Q: What does rev-vdW-DF2 give for CH3OH* → CH2OH* + H* on Ir(111) already carrying 9.7 × 10¹⁴ O adatoms/cm² (1.03 nm² cell) (remark: the barrier may be too high, as the path starts above the reactants' lowest state; the layer rearranges into a higher form than its reference, and a lower one may exist; the search may have missed a lower arrangement of the layer)?
A: The C-H distance in the transition state (breaking bond) is 1.75 Å, the magnitude of the transition state's imaginary frequency (rigid slab) is 648 cm-1, the net Bader charge on the adsorbate in the transition state is 0.29 e and the zero-point correction to the forward barrier is -0.16 eV.

Q: What does DFT (PBEsol) give for the B step (close-packed, with a triangular microfacet) on the Ti-ended (111) surface of TiN (space group Fm-3m) (unreconstructed, one layer high, from the vicinal (221) surface with terraces 8.6 Å wide, lowest-energy edge termination in PBEsol at midway chemical potentials, whose least coordinated atom is Ti with 3 neighbours, with 0.67 more N atoms per period than the crystal and its terraces would have, for the N atom with 4 neighbours within 2.53 Å)?
A: The outward displacement from the bulk site (normal to the vicinal surface) is -0.07 Å and the mean change in its bond lengths from the bulk is -4.4 %.

Q: What does r²SCAN+rVV10 give for Ta(NtBu)(NEt2)3 adsorbed on Si0.5Ge0.5(100), with OH on each dimer's Si and H on its Ge, on alternate sides of the row (coverage 0.41 per nm², intact) (remark: one random arrangement of the alloy)?
A: The shortest hydrogen bond (O-H···N, from the surface's H to the acceptor) is 1.64 Å, the largest change in Ta-N bond length on adsorption is 0.074 Å and the largest change in C-N bond length on adsorption is 0.016 Å.

Task: estimate the transition-state theory with Eckart tunneling on ωB97M-V//ωB97X-D3(BJ) result for the protolytic elimination of HCl from Mo(OH)2Cl3 + H2O to form Mo(OH)3Cl2 in the gas phase (remark: this method missed its lab check on rates).
Answer: log10 of the rate constant in cm³ molecule⁻¹ s⁻¹ (100 °C, high-pressure limit) -15.8, log10 of the rate constant in cm³ molecule⁻¹ s⁻¹ (200 °C, high-pressure limit) -15.5, log10 of the rate constant in cm³ molecule⁻¹ s⁻¹ (300 °C, high-pressure limit) -15.2 and log10 of the rate constant in cm³ molecule⁻¹ s⁻¹ (400 °C, high-pressure limit) -14.9

Task: estimate the HSE06 hybrid DFT result for a defect pair of an interstitial hydrogen atom and strontium incorporated on the lanthanum sublattice (H_i–Sr_La) in hexagonal La2O3 (space group P-3m1, #164) (charge -1, spin 1/2, about Cs symmetry, nucleus: La with 7 O at 2.32 to 2.81 Å, 4.76 Å from the atom with the most spin) (remark: this charge is never the stable one; the isotropic part lacks core polarization).
Answer: principal ¹³⁹La hyperfine value (smallest in size) 19.1 MHz, principal ¹³⁹La hyperfine value (middle in size) 19.2 MHz and principal ¹³⁹La hyperfine value (largest in size) 29.6 MHz

Q: What does r2SCAN meta-GGA give for the Cu_Mo + C_i defect complex in Mo (space group Im-3m, #229) (108-site supercell) (remark: not checked against measurements; the interaction reaches far, so further shells and periodic images may matter; only an order of magnitude, with no vibrational entropy)?
A: The log10 of the equilibrium pairing constant (the pairs' concentration over the product of the lone atoms', all per host atom, in dilute solution at 100 °C) is 11.3 and the log10 of the equilibrium pairing constant (the pairs' concentration over the product of the lone atoms', all per host atom, in dilute solution at 400 °C) is 6.4.

Q: What does B3LYP-D4/C-PCM give for the second transition state in the aqueous cleavage of the Si-N bond of SiF3-NHSiH3 (a cluster model of silicon nitride) by water (helped by H2SO4) (3 further explicit waters, etchant at 1 mol/L, its parts already together, associative path; at this point: H transfer)?
A: The magnitude of the imaginary frequency is 688 cm-1.

Task: estimate the HSE06 hybrid DFT result for near-interfacial V_O defect with one F atom added, a-HfO2 on a-Al2O3 (1.9 Å into the amorphous Al2O3 from interface 1) (remark: one site in one model; shallow levels aren't counted).
Answer: stable charge across the gap of amorphous HfO2 1 e

Q: What does RPBE//rev-vdW-DF2 give for the reaction TaCl5* → TaCl4* + Cl* on Si-terminated TaSi2(10-12) precovered with 7.9 Cl per nm² (1.53 nm² cell) (remark: the surface itself rearranges; the layer rearranges into a lower form than its reference; the layer has a lower arrangement that the search missed; the saddle has no imaginary mode on a rigid slab; counts from the reactant's rearranged layer; the top may be too high, as its layer is in a higher form than the reactant's; may include a further rebuilding of the surface; the reactant is unbound in this method, so this means little)?
A: The activation barrier from the adsorbed reactant is 3.38 eV.

Task: estimate the r2SCAN meta-GGA result for an O atom (neighbours Ga at 1.82 Å (which has 4 O), In at 2.12 Å (4 O), In at 2.18 Å (6 O), In at 2.47 Å (5 O); 3.09 Å from the defect) at an O vacancy holding one H (charge 0; as H on metal; the missing O was bonded to 2 In, 1 Ga and 1 Zn; nearest metals In at 2.1 Å, Zn at 2.2 Å, In at 2.3 Å, Ga at 3.2 Å and Ga at 3.4 Å) in amorphous InGaZnO4 generated with a cooling rate of 270 K/ps (remark: not checked against measurements; a learned potential made the glass; it may ionize in a larger cell; this form is never the stable one in HSE06).
Answer: isotropic ¹⁷O hyperfine coupling -83.0 MHz, principal ¹⁷O hyperfine value (smallest in size) -74.0 MHz, principal ¹⁷O hyperfine value (middle in size) -74.0 MHz and principal ¹⁷O hyperfine value (largest in size) -100 MHz

Task: estimate the ωB97X-D3(BJ) result for the reactant complex of the gas-phase protolysis VCl4 + (CH3)3CNH2 → V((CH3)3CNH)Cl3 + HCl (doublet).
Answer: V-Cl distance (bond that the reaction breaks) 2.17 Å, V-Cl Mayer bond order (bond that the reaction breaks) 1.10, H-N distance (bond that the reaction breaks) 1.02 Å, H-N Mayer bond order (bond that the reaction breaks) 0.95, V-N distance (bond that the reaction forms) 2.24 Å and V-N Mayer bond order (bond that the reaction forms) 0.45

Q: What does PBEsol ΔSCF on r²SCAN+rVV10 geometries give for an F atom (bonded to Cl; accepting an H bond from O) of intact adsorbed ClF3 on hydroxylated wurtzite ZnO(0001), with 5.6 bridging OH per nm² (coverage 0.92 per nm²) (remark: its lab check passed, but had no case like this; the slab has an unscreened polarization field; partly dissociated, with a bond stretched by over 18%; the slab's own field lowers the top's lines by roughly 0.2 eV against the substrate's; at best metastable, as a reacted form is lower; a bond of the surface opens; less sure, as electrons probably drifted into a level that the hole pulls down)?
A: The core-level F 1s binding energy (from the vacuum level of the adsorbate-free surface, calibrated to one measured line) is 686.67 eV.

Q: What does HSE06 hybrid DFT give for a substitutional chromium dopant (Cr_C) in diamond (C) (net spin 2 μB at charge 0 and 1 μB at charge -1) (remark: such energies were too low in their lab check)?
A: The vertical emission energy if radiative (electron capture at charge 0) is 1.17 eV, the vertical photoionization energy (electron release from charge -1) is 1.22 eV, the vertical emission energy if radiative (hole capture at charge -1) is 4.07 eV and the vertical photoionization energy (hole release from charge 0) is 4.13 eV.

Task: estimate the DD-r²SCAN result for a defect pair of a silicon vacancy defect and vanadium incorporated on the silicon sublattice in 4H-SiC (on the hexagonal site of Si and the quasi-cubic site of Si, net spin 1 μB at charge 0 and 2 μB at charge -1) (remark: the same atoms are lower as another defect; the spin is unsure; may be a broken-symmetry spin state; such values missed their lab check).
Answer: emission width at 0 K (electron capture at charge 0) 0.33 eV and emission width at 0 K (hole capture at charge -1) 0.34 eV

Q: What does DD-PBE0 on HSE06 geometries give for a vacancy of Ge next to interstitial F in diamond-cubic Ge (space group Fd-3m) (at the measured lattice, charge -1, spin 1, about Cs symmetry, nucleus: Ge with 3 Ge at 2.45 to 2.50 Å and 1 F at 2.74 Å, with the most spin, mean of 2 alike) (remark: the ground state is unsure; probably depends on the cell's size)?
A: The net spin on the atom (in its Voronoi cell) is 0.267 electrons.

Task: estimate the r²SCAN-D4//ωB97X-D3(BJ) result for the gas-phase dissociation GaMe2(hmds) → GaMe2 + hmds (hmds: bis(trimethylsilyl)amido) (remark: not checked against measurements).
Answer: bond dissociation energy at 0 K 3.89 eV

Task: estimate the r2SCAN meta-GGA result for silver substituting for Al at the (211) twin boundary in θ-CuAl2 (1.36 solute atoms per nm²) (remark: not checked against measurements; may include another fault beside the boundary).
Answer: segregation energy from the same sort of site in bulk CuAl2 (negative if bound) (most stable site) -0.38 eV

Q: What does r²SCAN+rVV10 give for one F atom on a free-standing trigonal prismatic (1H) MoS2 monolayer with one top-plane S atom removed (remark: r2SCAN+rVV10 missed the one such barrier measured; bonds of the sheet break open; the atom probably desorbs more easily than it passes)?
A: The barrier to pass through the sheet from where it lands (from above) is 5.96 eV and the barrier to pass through the sheet from where it lands (from below) is 3.47 eV.

Task: estimate the r2SCAN meta-GGA result for a freestanding NW (wire axis ∥ [010], D = 0.49 nm) of Al1 Cu3 (space group Pmmn, #59) (with the a axis shorter than b, 8 atoms per repeat, as Al2Cu6) (remark: magnetic here, unlike the bulk, perhaps spuriously).
Answer: mean change in bond length on relaxing from the ideal cut -1.6 % and largest distance between nuclei across the wire 3.0 Å

Task: estimate the RPBE on r²SCAN geometries result for Zr at an W site in a-W2C (mean over sites) (remark: not checked against measurements; a learned potential made the glass; sites were chosen for an easy hop of the host's atom).
Answer: binding energy to a neighbouring W vacancy (positive if they attract) 0.24 eV, barrier to hop into a neighbouring W vacancy 0.40 eV and activation energy of the vacancy hop relative to W's own (barrier difference less binding) -0.80 eV

Q: What does r²SCAN + T-matrix give for tin incorporated on the zirconium sublattice (Sn_Zr) in monoclinic ZrO2 (neutral) (remark: not checked against measurements; the host's anharmonic force constants fit less well than usual)?
A: The lowest resonant phonon-scattering frequency (sharp or broad, from the scattering phase shifts) is 8.2 THz.

Q: What does transition-state theory on r²SCAN+rVV10 give for the reaction In-O-H* + TiCl4 → In-O-TiCl3* + HCl (next cycle's ligand exchange; following O-H* + InMe3 → O-InMe2* + CH4 and then O-InMe2* + H2O → O-InMe(OH)* + CH4 and then O-InMe(OH)* + H2O → O-In(OH)2* + CH4; the grafted In is bonded to one O and one OH of the surface) on α-cristobalite SiO2(101) surface with 4.9 single silanol groups/nm² (1.63 nm² cell) (remark: this method missed its lab check on barriers; a lower path may exist; other bonds change too; the starting surface has a lower form)?
A: The log10 of the rate constant of crossing the barrier in s⁻¹ (from the adsorbed state, 100 °C) is 0.3, the log10 of the rate constant of crossing the barrier in s⁻¹ (from the adsorbed state, 200 °C) is 3.0, the log10 of the rate constant of crossing the barrier in s⁻¹ (from the adsorbed state, 300 °C) is 4.8 and the log10 of the rate constant of crossing the barrier in s⁻¹ (from the adsorbed state, 400 °C) is 6.0.

Q: What does rev-vdW-DF2 give for CH3OH on Me-amd-precovered Ru(10-15) (2.4 Me-amd/nm²) (1.69 nm² cell, Me-amd: N,N'-dimethylacetamidinate)?
A: The shortest bond from adsorbate O to surface Ru is 2.33 Å, the longest C-H bond length within the adsorbate is 1.11 Å, the C-O bond length within the adsorbate is 1.44 Å and the O-H bond length within the adsorbate is 0.99 Å.

Q: What does optB88-vdW//rev-vdW-DF2 give for the reaction Rh(CH2CHCHCH2)(Cp)* → Rh(Cp)* + CH2CHCHCH2* on Rh(211) precovered with 11.2 H per nm² (1.78 nm² cell) (remark: the same calculation in rev-vdW-DF2 missed its lab check on clean surfaces' barriers)?
A: The activation barrier from the adsorbed reactant is 0.08 eV and the energy of the transition state relative to the gas-phase reactant is -2.59 eV.

Q: What does HSE06 on r²SCAN geometries give for an O atom (bonded to 2 In and 2 Zn; 3.96 Å from the defect) at interstitial H (charge -1; as H on metal; nearest metals Zn at 1.8 Å, Zn at 1.8 Å, Zn at 2.5 Å, Zn at 2.7 Å and In at 3.0 Å) in amorphous 1:1:2 indium-gallium-zinc oxide (remark: such values missed their lab check; a learned potential made the glass; usually not the lowest form at this charge)?
A: The quadrupole coupling C_Q of ¹⁷O is -2.28 MHz.

Task: estimate the PBEsol on rescaled r²SCAN geometries result for the F-O pair (F off-centre on a vacant Ru site and interstitial O) in RuAl (space group Pm-3m) (CsCl type structure, 108-site supercell, 2.60 Å apart, sharing no host neighbours, F beside 2 Al, O beside 2 Al) (remark: not checked against measurements; may include binding to the vacancy beside F).
Answer: binding energy (positive if they attract) 1.172 eV

Task: estimate the HSE06 hybrid DFT result for an O atom (bonded to 3 Si at 1.77 to 1.89 Å; 2.3 Å from the defect's centre; 1.9 Å into the amorphous SiO2 from the Si0.75Ge0.25/SiO2 interface at the channel's upper face) at a Si dangling bond (backed by one Ge, one O and one Si) with added S (charge +1; at the Si0.75Ge0.25/SiO2 interface at the channel's upper face) in a stack of HfO2/SiO2 dielectric stack on the (001) surface of Si0.75Ge0.25 constrained in plane to the Si lattice constant (remark: one small model of the interface; the alloy is an ordered stand-in; the defect has rebonded away from its first site).
Answer: intrinsic-atomic-orbital (IAO) charge of O (ground state) -0.83 e

Task: estimate the r²SCAN+rVV10 result for the etch reaction CrF3(s) + 3 Hacac(g) → Cr(acac)3(g) + 3 HF(g) of bulk CrF3 (space group R-3c).
Answer: overall reaction energy per atom removed 1.27 eV

Task: estimate the DFT (PBEsol) result for copper atoms randomly occupying aluminum lattice sites in Al3 Sc1 (space group Pm-3m, #221) (2.9 per 100 lattice sites, or 4% of the Al sites).
Answer: shortest distance from Cu to the nearest Cu 2.90 Å, shortest distance from Cu to the nearest Sc 2.87 Å, shortest distance from Cu to the nearest Al 2.72 Å, shortest distance from Sc to the nearest Sc 4.00 Å, shortest distance from Sc to the nearest Al 2.80 Å and shortest distance from Al to the nearest Al 2.76 Å

Q: What does r²SCAN+rVV10 give for an orthorhombic (Pca2_1) Hf0.5Zr0.5O2(001) ferroelectric capacitor with Mo(110) electrodes at zero bias (8 cation planes thick, ordered alloy, bcc Mo strained to fit the film, abrupt single-domain model, polarization counted from cubic fluorite, polarized from bottom to top, with one added H atom between cation planes 3 and 4 from the bottom, one per 79 Å², neutral cell) (remark: not checked against measurements)?
A: The distance from the added H to the nearest O (after relaxation) is 0.97 Å and the distance from the added H to the nearest Hf (after relaxation) is 2.40 Å.

Q: What does r2SCAN meta-GGA give for an O vacancy with added 2 H near the interface of La-doped HfO2/SiO2 on Si(001) (0.2 Å into the amorphous HfO2 from interface 2, the first interface of SiO2 with HfO2) (remark: one site in one model; shallow levels aren't counted; the passivant doesn't stay bonded at the defect; its depth differs with its charge)?
A: The stable charge with the Fermi level at the VBM of Si is 4 e and the stable charge with the Fermi level at the CBM of Si is 0.00 e.

Q: What does r²SCAN+rVV10 give for the band of the antisymmetric C-H stretch of CH3 bonded to N (the lower in wavenumber of 2 such; 2 modes per cell) at the reacting site before the step O-H* + O-SiMe2(NMe2)* → (O)2SiMe2* + HNMe2 (earlier: SiMe2(NMe2)2 binds at O-H and loses NMe2 as HNMe2) on hydroxylated alpha-Al2O3 (0001) carrying 15.3 × 10¹⁴ bridging OH/cm² (1.4 nm² cell)?
A: The mean length of the stretching bonds is 1.100 Å and the Cartesian force constant between the bond's two atoms (along the bond) is 27.8 eV/Å².